Simulation summary

Formula; System; Theory; Remark; Height of the monolayer's topmost atom above that of the uncoated surface, excluding hydrogen atoms [Å]
clean molybdenum (110) surface; ordered monolayer of the phosphonic acid C4H11O3P (R-PO(OH)2 → RPO3* + H2, R = butyl), 4.77 molecules per nm², 1 per cell; rev-vdW-DF2; this kind of calculation missed its lab check; 7.2
bare Cu(111); ordered monolayer of the alkyne C12H5F17 (R-C≡CH → RCC* + ½ H2, R = 1H,1H,2H,2H-perfluorodecyl), 2.6 molecules per nm², 1 per cell; rev-vdW-DF2; this kind of calculation missed its lab check; 11.7
bare Au(111); ordered monolayer of the thiol C11H25NS (R-SH → RS* + ½ H2, R = 11-aminoundecyl), 3.92 molecules per nm², 2 per cell; rev-vdW-DF2; "this kind of calculation missed its lab check; without the metal adatoms that real thiolates bind; without the herringbone reconstruction"; 12.5
clean tungsten (110) surface; ordered monolayer of the amine C12H27N (R-NH2 → RNH2*, R = dodecyl), 3.54 molecules per nm², 1 per cell; rev-vdW-DF2; this kind of calculation missed its lab check; 11.4
α-quartz SiO2(0001) with 9.7 geminal silanols per nm²; ordered monolayer of the aminosilane C15H35NSi (O-H* + R-SiMe2(NMe2) → O-SiMe2R* + HNMe2, R = undecyl), 2.44 molecules per nm², 2 per cell; rev-vdW-DF2; this kind of calculation missed its lab check; 9.4
bare Ta(110); ordered monolayer of the phosphonic acid C6H7O3P (R-PO(OH)2 → RPO3H* + ½ H2, R = phenyl), 3.72 molecules per nm², 2 per cell; rev-vdW-DF2; this kind of calculation missed its lab check; 6.9
pristine TiN(100); ordered monolayer of the phosphonic acid C8H19O3P (R-PO(OH)2 → RPO3* + H2, R = octyl), 3.2 molecules per nm², 2 per cell; rev-vdW-DF2; this kind of calculation missed its lab check; 9.2
bare wurtzite ZnO(10-10); ordered monolayer of the thiol C8H18S (R-SH → RS* + H*, R = octyl, H* on a surface anion), 4.47 molecules per nm², 3 per cell; rev-vdW-DF2; this kind of calculation missed its lab check; 10.4
(001) face of bare monoclinic WO3; ordered monolayer of the phosphonic acid C2H7O3P (R-PO(OH)2 → RPO3H* + H*, R = ethyl, H* on a surface anion), 1.84 molecules per nm², 1 per cell; rev-vdW-DF2; "this kind of calculation missed its lab check; protons moved, so the layer isn't quite the equation's product"; 2.1
β-Si3N4(0001) surface with 6.0 OH/nm² and 6.0 NH/nm²; ordered monolayer of the silanetriol C8H20O3Si (O-H* + R-Si(OH)3 → O-Si(OH)2R* + H2O, R = octyl), 4 molecules per nm², 2 per cell; rev-vdW-DF2; "this kind of calculation missed its lab check; the silanes aren't cross-linked"; 10.3
(-111) face of bare monoclinic HfO2; ordered monolayer of the phosphonic acid C4H11O3P (R-PO(OH)2 → RPO3H* + H*, R = butyl, H* on a surface anion), 4.58 molecules per nm², 2 per cell; rev-vdW-DF2; "this kind of calculation missed its lab check; a proton has passed between the heads, so the equation gives their average form"; 7.3
hydroxylated α-Al2O3(0001) (15.3 bridging OH/nm²); ordered monolayer of the silanetriol C8H20O3Si (O-H* + R-Si(OH)3 → O-Si(OH)2R* + H2O, R = octyl), 3.41 molecules per nm², 2 per cell; rev-vdW-DF2; "this kind of calculation missed its lab check; the silanes aren't cross-linked"; 9.3
clean anatase TiO2(101) surface; ordered monolayer of the amine C12H27N (R-NH2 → RNH2*, R = dodecyl), 3.45 molecules per nm², 2 per cell; rev-vdW-DF2; this kind of calculation missed its lab check; 10.9
H-passivated Ge(100)-2×1 surface with H–Ge–Ge–H dimers; ordered monolayer of the alkene C20H40 (Ge-H* + R-CH=CH2 → Ge-CH2CH2R*, R = octadecyl), 3.13 molecules per nm², 1 per cell; rev-vdW-DF2; this kind of calculation missed its lab check; 14.4
clean silver (111) surface; ordered monolayer of the thiol C4H10S (R-SH → RS* + ½ H2, R = butyl), 5.56 molecules per nm², 2 per cell; rev-vdW-DF2; "this kind of calculation missed its lab check; without the metal adatoms that real thiolates bind"; 7.1
clean iridium (111) surface; ordered monolayer of the carboxylic acid C19H38O2 (R-COOH → RCOO* + ½ H2, R = octadecyl), 5.24 molecules per nm², 1 per cell; rev-vdW-DF2; this kind of calculation missed its lab check; 24.7